r2SCAN+rVV10 run on Pd2Se (palladium selenide) (Pnma) finished: ΔE_f = -0.19 eV atom⁻¹
r2SCAN0 run on Rb3TlBe2F8 (rubidium thallium beryllium fluoride) (P-3m1) finished: ΔE_f = -3.16 eV atom⁻¹
rev-vdW-DF2 run on BaCu intermetallic (Cmcm) finished: ΔE_f = -0.07 eV atom⁻¹
r2SCAN+rVV10 run on Sc4C3 (scandium carbide) (I-43d) finished: ΔE_f = -0.67 eV atom⁻¹
r²SCAN run on Os3Si7 (osmium silicide) (Im-3m) finished: ΔE_f = -0.24 eV atom⁻¹
HSE06+D3 run on Ge5Te6 (Pm) finished: ΔE_f = -0.03 eV atom⁻¹
r2SCAN+rVV10 run on Y4HgTe3 (R-3m) finished: ΔE_f = -1.31 eV atom⁻¹
r2SCAN+rVV10 run on K3NaSn3Se8 (potassium sodium tin selenide) (P4/nbm) finished: ΔE_f = -0.92 eV atom⁻¹
r2SCAN+rVV10 run on Rb2Cd2Si2O7 (P-31m) finished: ΔE_f = -2.32 eV atom⁻¹
r²SCAN run on Ca2FeSbO6 (P2_1/m) finished: ΔE_f = -2.38 eV atom⁻¹
HSEsol run on wurtz-stannite Cu2MgSiSe4 finished: ΔE_f = -0.70 eV atom⁻¹
r²SCAN run on LaNi2Rh3 (P6/mmm) finished: ΔE_f = -0.36 eV atom⁻¹